Simulation summary

formula	symmetry	case	functional	remark	isotropic ⁶⁹Ga hyperfine coupling a [MHz]	axial ⁶⁹Ga hyperfine coupling b (A∥ = a + 2b) [MHz]
wurtzite GaN	-	F–Zn defect pair (F_N–Zn_Ga), charge 0, spin 1/2, about C1 symmetry, nucleus: Ga with 4 N at 1.94 to 1.95 Å, 3.16 Å from the atom with the most spin	PBEsol on HSE06 geometries	this charge is never the stable one; the isotropic part lacks core polarization	89.3	2.95
beta-Ga2O3	#12	Be–Sn defect pair (Be_Ga–Sn_Ga), charge +1, spin 1/2, on the Ga site with 4 O at a mean 1.84 Å and the Ga site with 6 O at a mean 2.00 Å, about Cs symmetry, nucleus: Ga with 4 O at 1.83 to 1.88 Å, 3.36 Å from the atom with the most spin, mean of 2 alike	DFT-HSE06	the isotropic part lacks core polarization	-3.13	0.42